Computed values

[r²SCAN+rVV10] amorphous SiO2 with 4.1 OH per nm², reaction O-[C6H15Si]* + HfCl4 → O-HfCl3* + [C6H15Si]Cl at a full inhibitor layer of (tert-butyl)(dimethylamino)dimethylsilane (bound by SiMe2(tBu)(NMe2) + H* → SiC6H15* + C2H7N; 2.1 per nm²), less one molecule per cell,, 1.45 nm² cell (remark: one patch of a glass that a learned potential made; the slab has a lower form): TS bond length of the reacting Si–Cl pair = 2.76 angstrom, TS bond length of the reacting Hf–O pair = 2.18 angstrom, TS bond length of the reacting Si–O pair = 2.43 angstrom, TS bond length of the reacting Hf–Cl pair = 2.44 angstrom
[r²SCAN+rVV10] amorphous HfO₂ with 6.7×10¹⁴ OH/cm², reaction O-[C3H9Si]* + ZrCl4 → O-ZrCl3* + [C3H9Si]Cl at a full inhibitor layer of (dimethylamino)trimethylsilane (bound by SiMe3(NMe2) + H* → SiC3H9* + C2H7N; 2.5 per nm²), less one molecule per cell,, supercell area of 1.19 nm² (remark: one patch of a glass that a learned potential made): TS bond length of the reacting Si–Cl pair = 2.33 angstrom, TS bond length of the reacting Zr–O pair = 1.99 angstrom, TS bond length of the reacting Si–O pair = 2.30 angstrom, TS bond length of the reacting Zr–Cl pair = 2.60 angstrom
[r²SCAN+rVV10] Si₀.₅Ge₀.₅(100) surface with each dimer's Si bearing OH and its Ge bearing H, on alternate sides of the dimer row, reaction O-[C3H9Si]* + MoCl5 → O-MoCl4* + [C3H9Si]Cl at a full inhibitor layer of (dimethylamino)trimethylsilane (bound by SiMe3(NMe2) + H* → SiC3H9* + C2H7N; 3.3 per nm²), less one molecule per cell,, supercell area of 1.22 nm² (remark: an electron may have moved between the precursor and the surface; one random arrangement of the alloy): TS bond length of the reacting Si–Cl pair = 2.50 angstrom, TS bond length of the reacting Mo–O pair = 2.22 angstrom, TS bond length of the reacting Si–O pair = 2.05 angstrom, TS bond length of the reacting Mo–Cl pair = 2.37 angstrom